Computed values

Crystal  Symmetry  System  Functional  Remark  Result
Σ3 [1-10] (22-1)/(001) ATGB in rocksalt MgO  -  -  DFT-r2SCAN  not checked against measurements  grain boundary formation energy 2.450 J m-2; grain boundary excess volume per unit area 0.91 Å
amorphous indium gallium zinc oxide with an atomic ratio of In:Ga:Zn = 4:1:1  -  In atom (bonded to 5 O; 3.55 Å from the defect) at interstitial H (charge -1; as a hydroxyl; nearest metals Zn at 2.3 Å, In at 2.5 Å, In at 2.6 Å, In at 2.6 Å and In at 2.8 Å)  DFT-r2SCAN  not checked against measurements; a learned potential made the glass; it may ionize in a larger cell; metals trap two of the electrons, and in HSE06 such forms are almost never as stable as charge +1; without the cell's charged background, about 0.2 eV higher per unit of positive charge; with the core hole its sign may differ  initial-state ΔBE(In 1s) vs. the In mean in the defect-free film -0.08 eV; change in the atom's initial-state In 1s binding energy on introducing the defect -0.05 eV
bare TiN(100)  -  reaction RuO4 → RuO3* + O* at a full inhibitor layer of isopropanol (bound by iPrOH → C3H7O* + ½ H2; 5.0 per nm²), less one molecule per cell,, 1.78 nm² cell, gas at 10 Pa  transition-state theory on r²SCAN+rVV10  not checked against measurements; from a constrained structure, not a true saddle; its electronic state is in doubt; other bonds change too; with estimated vibrations  log10 of the net rate per site in s⁻¹ at 150 °C, for this reaction in the absence of competing ones 4.3; log10 of the net rate per site in s⁻¹ at 250 °C, for this reaction in the absence of competing ones 4.3; log10 of the net rate per site in s⁻¹ at 350 °C, for this reaction in the absence of competing ones 4.2
bare Cu(111)  -  inhibitor layer of butanethiol (bound by BuSH → C4H9S* + ½ H2), 1.48 nm² cell  rev-vdW-DF2//r²SCAN+rVV10  r2SCAN+rVV10 missed its lab check on layers' densities and losses  reaction energy per added molecule from 0 to 0.7 per nm² -1.20 eV; reaction energy per added molecule from 0.7 to 1.3 per nm² -1.25 eV; reaction energy per added molecule from 1.3 to 2 per nm² -1.37 eV; reaction energy per added molecule from 2 to 2.7 per nm² -1.31 eV; reaction energy per added molecule from 2.7 to 3.4 per nm² -1.35 eV; reaction energy per added molecule from 3.4 to 4 per nm² -1.43 eV
N-doped amorphous Ga-Zn-O (one N_O, Ga:Zn = 1:5)  -  at an O site originally bonded to Ga at 1.82 Å, Zn at 1.94 Å, Zn at 2.07 Å, Zn at 2.11 Å  DFT-r2SCAN  a learned potential made the glass; not checked against measurements, and a related check on crystals missed; a single hole may be bound too weakly; one site in one model; includes a lasting rearrangement of the glass  (+1/0) defect level below the bottom of the conduction band 0.66 eV; (0/-1) defect level below the bottom of the conduction band 0.65 eV; (+1/0) defect level above the top of the valence band 0.71 eV; (0/-1) defect level above the top of the valence band 0.73 eV
β-Si3N4(0001) with NH2 and NH coverages of 6.0 and 6.0 nm⁻²  -  band of the antisymmetric N-H stretch of hydrogen-bonded NH2 bonded to Si (one mode per cell) at the reacting site after the step Mo(CO)6 → Mo(CO)5* + CO, 1.5 nm² cell  DFT-PBEsol  the product may have lower forms  average interatomic distance in the bonds that stretch 1.022 Å
polar orthorhombic (Pca21) ZrO2 with Ga on 6.25% of the cation sites and compensating vacancies on 1.56% of the O sites  -  stress-free, one quasi-random Zr30Ga2O63 cell  r²SCAN+rVV10  -  cell volume per cation 33.73 Å^3; mean polar displacement of the anions from their fluorite sites 0.238 Å
molybdenum silicide MoSi2  I4/mmm  C11b structure, in tension along [110], other stresses relaxed  DFT-r2SCAN  past the first instability in r2SCAN  true stress at 27.5% elongation 38.8 GPa